Simulation summary

Q: What does r2SCAN give for the Ti-W-Mo-Al compound TiW2Mo4Al in No. 160 (+2% uniaxial strain along [0001])?
A: The density of electronic states g(E) within roughly 0.4 eV on either side of the Fermi level is 0.816 states/eV per atom, the strain energy per atom is 4.674 meV atom⁻¹ and the uniaxial stress σ (positive in tension) is 4.900 GPa.

Q: What does optB86b-vdW give for the tungsten nickel gallium sulfide W4NiGaS8 in No. 216?
A: The density of electronic states g(E) within roughly 0.4 eV on either side of the Fermi level is 0.443 states/eV per atom.

Task: estimate the SG4 result for V10Si6C in P-31m (on the lattice of Mo10Si6C).
Answer: density of electronic states g(E) within roughly 0.4 eV on either side of the Fermi level 0.849 states/eV per atom

Q: What does PBEsol give for the Mn-Fe-Al compound MnFe5Al6 in No. 123 (+3.38% shear strain between [110] and [001])?
A: The density of electronic states g(E) within roughly 0.4 eV on either side of the Fermi level is 1.081 states/eV per atom, the spin polarization ratio near the Fermi energy is -58.40 %, the maximum atom-resolved spin moment is 2.084 Bohr magnetons, the strain energy per atom is 6.271 meV atom⁻¹ and the τ is 5.022 GPa.

Task: estimate the r2SCAN+SOC result for TiNb2WCo2 in I4mm.
Answer: density of electronic states g(E) within roughly 0.4 eV on either side of the Fermi level 1.042 states/eV per atom

Task: estimate the LDA result for Mg6Co4ZnCdSi4 in No. 8.
Answer: density of electronic states g(E) within roughly 0.4 eV on either side of the Fermi level 0.347 states/eV per atom

Q: What does HSE06 give for the La-Al compound La4Al3 in No. 148?
A: The density of electronic states g(E) within roughly 0.4 eV on either side of the Fermi level is 0.773 states/eV per atom.

Task: estimate the rVV10 result for NbPt4Se8Te2 in No. 156 (+2.4% biaxial strain in the (0001) plane).
Answer: density of electronic states g(E) within roughly 0.4 eV on either side of the Fermi level 0.422 states/eV per atom, strain energy per atom 10.81 meV atom⁻¹ and average in-plane stress (tensile positive) 3.047 GPa

Q: What does vdW-DF2 give for the magnesium niobium oxide Mg2Nb3O8 in No. 12 (remark: doubtful: a missing or small moment may come from starting with too little spin, or none)?
A: The density of electronic states g(E) within roughly 0.4 eV on either side of the Fermi level is 0.289 states/eV per atom.

Q: What does PBEsol give for Ti8Al4CN3 in P-3m1 (-2% uniaxial strain along [1-100])?
A: The density of electronic states g(E) within roughly 0.4 eV on either side of the Fermi level is 0.429 states/eV per atom, the strain energy per atom is 4.799 meV atom⁻¹ and the uniaxial stress σ (positive in tension) is -6.082 GPa.

Task: estimate the vdW-DF-C09 result for Ti2NbNi3Cu3Al3 in No. 44 (at 5 GPa).
Answer: density of electronic states g(E) within roughly 0.4 eV on either side of the Fermi level 0.371 states/eV per atom

Q: What does mBEEF give for TaSn3S2Se6 in No. 156?
A: The density of electronic states g(E) within roughly 0.4 eV on either side of the Fermi level is 0.199 states/eV per atom.

Q: What does LDA give for Mo4Co4SiGe3 in No. 215?
A: The density of electronic states g(E) within roughly 0.4 eV on either side of the Fermi level is 1.197 states/eV per atom, the spin polarization ratio near the Fermi energy is 22.73 % and the maximum atom-resolved spin moment is 0.750 Bohr magnetons.

Q: What does r2SCAN give for the Ta-Ti-Co compound TaTiCo2 in No. 47 (P4/mmm order) (remark: doubtful: the cells may be in different spin or electronic states, so their differences needn't come from the stated change)?
A: The density of electronic states g(E) within roughly 0.4 eV on either side of the Fermi level is 1.330 states/eV per atom and the energy relative to the ordered Pmmm structure is 210.1 meV atom⁻¹.

Task: estimate the rev-vdW-DF2 result for V2Hf2S5Se3 in No. 6.
Answer: density of electronic states g(E) within roughly 0.4 eV on either side of the Fermi level 0.508 states/eV per atom, spin polarization ratio near the Fermi energy 65.75 % and maximum atom-resolved spin moment 1.103 Bohr magnetons

Q: What does MS0 give for NbW2MoSe8 in P3m1?
A: The density of electronic states g(E) within roughly 0.4 eV on either side of the Fermi level is 0.232 states/eV per atom.

Task: estimate the r2SCAN result for Ag3GeS4 in No. 31 (+2% uniaxial strain along [001], other dimensions held).
Answer: density of electronic states g(E) within roughly 0.4 eV on either side of the Fermi level 0.601 states/eV per atom, strain energy per atom 2.677 meV atom⁻¹ and uniaxial stress σ (positive in tension) 1.982 GPa

Q: What does BLYP give for the titanium tantalum carbide Ti3TaC3 in No. 63?
A: The density of electronic states g(E) within roughly 0.4 eV on either side of the Fermi level is 0.379 states/eV per atom.

Q: What does r2SCAN give for the tungsten titanium oxide WTi3O8 in No. 71 (+2.4% biaxial strain in the (001) plane) (remark: doubtful: the average over energy may be far from the value at the Fermi level itself, and can even change the other way)?
A: The density of electronic states g(E) within roughly 0.4 eV on either side of the Fermi level is 0.388 states/eV per atom.

Task: estimate the optB86b-vdW result for Ni7Zn3 in C2/m (no spin).
Answer: density of electronic states g(E) within roughly 0.4 eV on either side of the Fermi level 1.163 states/eV per atom

Task: estimate the r2SCAN result for Sc6Mn3AlGa2C3 in No. 12 (-2.4% uniaxial strain along [100], other dimensions held).
Answer: density of electronic states g(E) within roughly 0.4 eV on either side of the Fermi level 0.348 states/eV per atom, strain energy per atom 7.964 meV atom⁻¹ and uniaxial stress σ (positive in tension) -7.101 GPa

Task: estimate the PBEsol result for AgIn5 in I4/mcm (remark: doubtful).
Answer: density of electronic states g(E) within roughly 0.4 eV on either side of the Fermi level 0.375 states/eV per atom

Q: What does PBEsol give for Ti4MoGeSi2 in No. 63?
A: The density of electronic states g(E) within roughly 0.4 eV on either side of the Fermi level is 0.700 states/eV per atom, the G_H is 69.58 GPa, the Young's modulus (Voigt–Reuss–Hill average) is 182.7 GPa, the max. Γ phonon freq. (computed cell) is 365.2 cm^-1, the energy relative to the ordered Imm2 structure is -48.26 meV atom⁻¹ and the VRH Poisson's ratio is 0.313.

Task: estimate the LDA result for the strontium magnesium iridium silicide SrMg2Ir4Si4 in No. 121 (at 5 GPa).
Answer: density of electronic states g(E) within roughly 0.4 eV on either side of the Fermi level 0.370 states/eV per atom

Task: estimate the r2SCAN result for In4Al2N5As in No. 156.
Answer: density of electronic states g(E) within roughly 0.4 eV on either side of the Fermi level 0.149 states/eV per atom

Q: What does PBEsol give for the potassium lanthanum manganese oxide KLa2MnO5 in No. 71 (spins 120° spiral)?
A: The density of electronic states g(E) within roughly 0.4 eV on either side of the Fermi level is 0.246 states/eV per atom, the maximum atom-resolved spin moment is 3.069 Bohr magnetons and the ΔE vs. the calculation with initially parallel spins is 92.30 meV per Mn atom.

Q: What does r2SCAN give for ordered ZrSi1.25Ge0.75 in No. 8?
A: The density of electronic states g(E) within roughly 0.4 eV on either side of the Fermi level is 0.280 states/eV per atom.

Q: What does rev-vdW-DF2 give for ReWMo2Se8 in Imm2?
A: The density of electronic states g(E) within roughly 0.4 eV on either side of the Fermi level is 0.225 states/eV per atom.

Task: estimate the vdW-DF result for Sb6AlN3As4 in R3m.
Answer: density of electronic states g(E) within roughly 0.4 eV on either side of the Fermi level 0.223 states/eV per atom

Q: What does r2SCAN give for the Hf-Ti-Rh-In compound Hf5TiRh8In2 in No. 10 (-1.2% biaxial strain in the (100) plane)?
A: The density of electronic states g(E) within roughly 0.4 eV on either side of the Fermi level is 0.672 states/eV per atom, the strain energy per atom is 3.974 meV atom⁻¹ and the average in-plane stress (tensile positive) is -3.121 GPa.

Q: What does optB88-vdW give for TaNb2Ni2Al7 in Cm (+2% biaxial strain in the (100) plane, other dimensions held)?
A: The density of electronic states g(E) within roughly 0.4 eV on either side of the Fermi level is 0.642 states/eV per atom.

Q: What does HSE06 give for La4Y2Ge3Se3 in P-1?
A: The density of electronic states g(E) within roughly 0.4 eV on either side of the Fermi level is 0.216 states/eV per atom.